| crystal | space group | case | theory | remark | result |
|---|---|---|---|---|---|
| interstitial molecular O2 in amorphous In-Ga-Zn-O with In:Ga:Zn of 5:1:3 | - | void-adjacent site where it sits as triplet O2 in charge state 0, neither O bonded to a metal, E_F at the CBM, relative to O2 gas | HSE06 | a learned potential made the glass; not checked against measurements, and a related check on crystals missed; without dispersion; one site in one model; includes a lasting rearrangement of the glass | formation energy (charge -2) 0.55 eV |
| Gd-doped rocksalt Al0.67Sc0.33N with 12.5% of the cation sites substituted | - | relaxed lattice parameters and positions (zero stress), one Al26Sc16Gd6N48 SQS, no configurational averaging | HSE06 on r2SCAN+rVV10 geometries | the same calculation in r2SCAN+rVV10 missed its lab check | energy relative to the wurtzite phase 182.5 meV per formula unit |
| gas-phase reaction HfBr4 + NH3 → HfBr3(NH2) + HBr | - | - | r2SCAN-D4//PBE0-D3(BJ) | not checked against measurements; the saddle lies below the separated products; the barrier from the reactants' complex may be much higher | activation enthalpy at 298 K (one step, from separated reactants) 63.1 kJ/mol |
| pristine W(110) | - | methoxo(methyl)bis(methylcyclopentadienyl)hafnium adsorbed on a full inhibitor layer of trimethoxy(propyl)silane (bound by Si(nPr)(OMe)3 → SiC5H13O2* + CH2O* + ½ H2; 2.0 per nm²), less one molecule per cell,, surface cell area 1.48 nm² | r2SCAN+rVV10 | not checked against measurements; the reference layer relaxed to a lower form | molecular adsorption energy (negative if bound) -1.93 eV |
| 180° domain wall on the (31-40) plane in wurtzite AgI | - | array of kinks spaced 3.5 cells apart on an IDB*, wall moves as the kinks move | r2SCAN+rVV10 | not checked against measurements; a lower form on the path isn't counted | wall energy -2.9 mJ/m²; barrier for the whole wall to move one step 17.4 mJ/m² |
| zinc-blende GaP | F-43m | W substituting for Ga (W_{Ga}), μ_tot(q = 0) = 1 μB, μ_tot(q = -1) = 0 μB | HSE06 | such values missed their lab check | relaxation energy (charge 0, from the geometry of charge -1) 0.08 eV; Huang Rhys factor (charge 0, from the geometry of charge -1) 2.9; effective phonon energy (charge 0, along the 0/-1 configuration coordinate) 24 meV; relaxation energy (charge -1, from the geometry of charge 0) 0.08 eV; Huang Rhys factor (charge -1, from the geometry of charge 0) 2.9; effective phonon energy (charge -1, along the 0/-1 configuration coordinate) 24 meV |
| an isolated pair of neutral Ti and Pb atoms | - | lowest electronic state found, the interaction energy over the bare nuclei's repulsion | scalar-relativistic r2SCAN | not checked against measurements | screening function (0.7 Å apart) 0.0207; screening function (0.8 Å apart) 0.0143; screening function (0.9 Å apart) 0.0101 |
| amorphous HfO2 with 6.7 OH per nm² | - | tetrakis(dimethylamido)hafnium adsorbed on a full inhibitor layer of hexamethyldisilazane (bound by SiMe3(NHSiMe3) + H* → SiC3H9* + SiC3H11N; 2.5 per nm²), less one molecule per cell,, 1.19 nm² cell, gas at 10 Pa | transition-state theory on ωB97M-V//r2SCAN+rVV10 | not checked against measurements; one patch of a glass that a learned potential made; with estimated vibrations | log10 of the equilibrium fractional coverage by the intact molecule, ignoring reactions (250 °C) -5.1 |